Computed values

We ran MS2 on MnP-type platinum monogermanide and found that its density of states within about 0.2 eV of the Fermi energy is 0.262 states/eV per atom.
We ran PBE on hexagonal ILa2Ni2 (P-6m2) ((11-20)-plane biaxial strain: -2.25%) and found that its density of states within about 0.2 eV of the Fermi energy is 0.917 states/eV per atom, its E(ε) − E(0) is 5.779 meV atom⁻¹ and its mean in-plane stress σ_∥ (positive = tensile) is -1.505 GPa.
We ran PBE on monoclinic ordered Na0.5Li0.5Sn2As2 (P2/m) and found that its density of states within about 0.2 eV of the Fermi energy is 0.327 states/eV per atom.
We ran optB86b-vdW on hexagonal MoSe4Ti (P-6m2) and found that its density of states within about 0.2 eV of the Fermi energy is 0.232 states/eV per atom.
When tetragonal O6RuSr2Zr (I4/m) is calculated with r²SCAN, the density of states within about 0.2 eV of the Fermi energy is 0.277 states/eV per atom, the spin polarisation of the electronic states near the Fermi level is -100 % and the maximum local spin moment is 1.462 μ_B.
We ran PBE on orthorhombic CoCuSn8 (C222) (keeping the CoAuSn8 lattice) and found that its density of states within about 0.2 eV of the Fermi energy is 0.383 states/eV per atom.
When Sn4GeSi3 (Pm) (-2% uniaxial strain along [010]) is calculated with r²SCAN, the density of states within about 0.2 eV of the Fermi energy is 0.066 states/eV per atom.
We ran WC on tetragonal CaHfLi2Sn4 (P4/mmm) (keeping the CaHfAg2Sn4 lattice) (remark: doubtful) and found that its density of states within about 0.2 eV of the Fermi energy is 0.389 states/eV per atom.
We ran PBE on a 2D sheet of zirconium(IV) telluride (isotropic in-plane strain of +0.75%) and found that its density of states within about 0.2 eV of the Fermi energy is 0.320 states/eV per atom.
When NbTaP2 (P-6m2) (-1% uniaxial strain along [1-100]) is calculated with optB88-vdW, the density of states within about 0.2 eV of the Fermi energy is 0.177 states/eV per atom and the Fermi-surface average of v_F is 3.590 10⁵ m/s.
We ran rVV10 on monoclinic Mo2N4WZr (P2/m) and found that its density of states within about 0.2 eV of the Fermi energy is 0.467 states/eV per atom.
We ran PBEsol on cubic perovskite BaNbO3 (Pm-3m) (-1% biaxial strain in the (001) plane) and found that its density of states within about 0.2 eV of the Fermi energy is 0.238 states/eV per atom, its E(ε) − E(0) is 3.545 meV atom⁻¹ and its mean in-plane stress σ_∥ (positive = tensile) is -4.151 GPa.